RPBE-D3(0) on r2SCAN+rVV10 geometries predicts that one NO molecule on suspended single-layer h-BN with a tetravacancy (one N plus its three neighbors) whose 6 edge atoms are substituted with O (remark: r2SCAN+rVV10 missed its lab check on the few such cases measured; partly strain, at r2SCAN+rVV10's lattice constant) has an E_TS − E_sheet − E_gas for permeation of 0.79 eV.